Computed values

Within r2SCAN+U, cubic VCsF3 (space group No. 221) is found to have a maximum local moment m_max of 2.32 μB, a magnetization of 0.00 T and an energy gain of the FM state over the most stable alternative spin configuration of -25.9 meV per magnetic atom. Within r²SCAN, hexagonal PtY6Sb2 (space group No. 189) is found to have a maximum local moment m_max of 0.38 μB, a magnetization of 0.20 T, an abs((N_↑ − N_↓)/(N_↑ + N_↓)) at EF of 33 % and an energy gain of the FM state over the most stable alternative spin configuration of 55.9 meV per magnetic atom. Within r²SCAN, monoclinic MnCoRb2Se4 (space group No. 5) is found to have a maximum local moment m_max of 3.50 μB, a magnetization of 0.00 T and an energy gain of the FM state over the most stable alternative spin configuration of -243 meV per magnetic atom. Within r²SCAN, triclinic Ti3Mn4CuO12 (space group No. 1) (remark: the magnetic order is undecided) is found to have a maximum local moment m_max of 4.00 μB, a magnetization of 0.00 T, an abs((N_↑ − N_↓)/(N_↑ + N_↓)) at EF of 0.0 % and an energy gain of the FM state over the most stable alternative spin configuration of -32.3 meV per magnetic atom. triclinic Co2Cs8Se6I3 (space group No. 1) was studied in r2SCAN+rVV10 (remark: the magnetic order is undecided), where its maximum local moment m_max equals 2.31 μB, its magnetization equals 0.00 T and its energy gain of the FM state over the most stable alternative spin configuration equals -17 meV per magnetic atom. β-rhenium dioxide was studied in r²SCAN, where its maximum local moment m_max equals 0.33 μB, its magnetization equals 0.00 T and its energy gain of the FM state over the most stable alternative spin configuration equals -25 meV per magnetic atom. VMoO2F4 (space group I4/m) was studied in r2SCAN+rVV10, where its maximum local moment m_max equals 1.23 μB, its magnetization equals 0.00 T, its abs((N_↑ − N_↓)/(N_↑ + N_↓)) at EF equals 0.0 % and its energy gain of the FM state over the most stable alternative spin configuration equals -11 meV per magnetic atom. Within r²SCAN, orthorhombic PbCuAsO5H (space group No. 62) is found to have a maximum local moment m_max of 0.70 μB, a magnetization of 0.11 T and an energy gain of the FM state over the most stable alternative spin configuration of 1 meV per magnetic atom. V2Fe4BeZn (space group R-3m) was studied in PBEsol, where its maximum local moment m_max equals 0.62 μB, its magnetization equals 0.23 T and its abs((N_↑ − N_↓)/(N_↑ + N_↓)) at EF equals 80 %. tetragonal CoLaSi (space group No. 109) was studied in r²SCAN, where its maximum local moment m_max equals 1.37 μB, its magnetization equals 0.00 T, its abs((N_↑ − N_↓)/(N_↑ + N_↓)) at EF equals 0.0 % and its energy gain of the FM state over the most stable alternative spin configuration equals -43 meV per magnetic atom. orthorhombic MgNiO2HF (space group No. 59) was studied in r2SCAN+U, where its maximum local moment m_max equals 1.68 μB, its magnetization equals 0.00 T and its energy gain of the FM state over the most stable alternative spin configuration equals -37 meV per magnetic atom. orthorhombic ZnFeRbAs2 (space group No. 67) was studied in r2SCAN+rVV10, where its maximum local moment m_max equals 3.07 μB, its magnetization equals 0.00 T and its energy gain of the FM state over the most stable alternative spin configuration equals -357.5 meV per magnetic atom. Within r²SCAN, tetragonal MgGd2Si2 (space group No. 127) is found to have a maximum local moment m_max of 7.16 μB, a magnetization of 0.00 T, an abs((N_↑ − N_↓)/(N_↑ + N_↓)) at EF of 0.0 % and an energy gain of the FM state over the most stable alternative spin configuration of -28 meV per magnetic atom. Within r²SCAN, ThCr2Si2-type SrCo2P2 (space group I4/mmm) (remark: the magnetic order is undecided) is found to have a maximum local moment m_max of 0.57 μB, a magnetization of 0.16 T, an abs((N_↑ − N_↓)/(N_↑ + N_↓)) at EF of 29 % and an energy gain of the FM state over the most stable alternative spin configuration of 3 meV per magnetic atom. stannite copper manganese tin selenide (space group No. 121) was studied in HSE06, where its maximum local moment m_max equals 4.42 μB, its magnetization equals 0.00 T and its energy gain of the FM state over the most stable alternative spin configuration equals -3 meV per magnetic atom. Within r2SCAN+rVV10, USbS (space group P4/nmm) (remark: the magnetic order is undecided) is found to have a maximum local moment m_max of 2.51 μB, a magnetization of 0.45 T, an abs((N_↑ − N_↓)/(N_↑ + N_↓)) at EF of 74 % and an energy gain of the FM state over the most stable alternative spin configuration of 0.0 meV per magnetic atom. Within r2SCAN+U+rVV10, monoclinic potassium pentafluoromanganate(III) (K2MnF5) (space group No. 15) is found to have a maximum local moment m_max of 3.28 μB, a magnetization of 0.00 T and an energy gain of the FM state over the most stable alternative spin configuration of -27 meV per magnetic atom. delafossite AgFeO2 (space group R-3m) was studied in HSE06, where its maximum local moment m_max equals 4.05 μB, its magnetization equals 0.00 T and its energy gain of the FM state over the most stable alternative spin configuration equals 1 meV per magnetic atom. La2VO5 (space group I4mm) was studied in r²SCAN, where its maximum local moment m_max equals 0.68 μB, its magnetization equals 0.00 T and its energy gain of the FM state over the most stable alternative spin configuration equals -41 meV per magnetic atom. orthorhombic VKSe2 (space group No. 71) was studied in r2SCAN+rVV10, where its maximum local moment m_max equals 1.45 μB, its magnetization equals 0.00 T and its energy gain of the FM state over the most stable alternative spin configuration equals -76 meV per magnetic atom. orthorhombic Co2SrNaF7 (space group No. 74) was studied in r²SCAN, where its maximum local moment m_max equals 2.60 μB and its magnetization equals 0.00 T. Within PBE, cubic Fe3V (space group No. 225) is found to have a maximum local moment m_max of 2.46 μB, a magnetization of 1.23 T, an abs((N_↑ − N_↓)/(N_↑ + N_↓)) at EF of 6 % and an energy gain of the FM state over the most stable alternative spin configuration of 99 meV per magnetic atom. Within r²SCAN, monoclinic RuBiBaO5 (space group No. 15) is found to have a maximum local moment m_max of 1.49 μB, a magnetization of 0.00 T and an energy gain of the FM state over the most stable alternative spin configuration of -44.1 meV per magnetic atom. Within r²SCAN, MnAsO4 (space group C2/c) is found to have a maximum local moment m_max of 3.25 μB, a magnetization of 0.66 T and an energy gain of the FM state over the most stable alternative spin configuration of 2 meV per magnetic atom.